DFT results

Within HSE06 with spin–orbit coupling, Bi4SnS7 in No. 164 is found to have an undoped electrical conductivity over relaxation time along the c axis at room temperature of 5.3e-05 ×10¹⁸ per Ω m s, an undoped electrical conductivity over relaxation time along the c axis at 600 K of 0.0080 ×10¹⁸ per Ω m s and an undoped electrical conductivity over relaxation time along the c axis at 900 K of 0.038 ×10¹⁸ per Ω m s.

Within r2SCAN with spin–orbit coupling, Ni6Rh2Zn in No. 12 is found to have a Rh orbital magnetic moment (spin quantization axis along [−0.04 0 1]) of 0.050 μB and a Rh orbital magnetic moment (spin quantization axis along [1 0 0.38]) of 0.052 μB.

Within r2SCAN+rVV10, HgSb2 in I41/amd is found to have a zz component of the Hg electric-field-gradient tensor in its principal axis system of 11.3 ×10²¹ V/m², an asymmetry parameter of the electric field gradient at Hg of 0.00, an absolute value of eQV_zz/h at the mercury nucleus of 106 MHz and a highest Hg NQR frequency of 52.9 MHz.

Mobile electrons in SnAs4Te7 in No. 164 was studied in HSE06 with spin–orbit coupling, where its (S²σ/τ)_max at room temperature equals 13 ×10¹⁰ W/(m K² s).

Within r2SCAN+rVV10, Ni(100) on a NbP(001) substrate (remark: the work of separation and contact potential missed their lab checks) is found to have a shortest distance across the interface of 2.22 angstrom and a work function of Ni minus that of NbP of 0.59 eV.

Within r²SCAN, CaAu2ZnAl2 in No. 164 is found to have an absolute value of eQV_zz/h at the gold nucleus of 157 MHz and a highest Au NQR frequency of 78.7 MHz.

NiIr4 in No. 166 was studied in r2SCAN with spin–orbit coupling, where its orbital moment of Ni for a-axis magnetisation equals 0.024 μB.

Within r²SCAN, La2Ni3AuSb4 in No. 115 is found to have an absolute value of eQV_zz/h at the gold nucleus of 73.6 MHz and a highest Au NQR frequency of 36.8 MHz.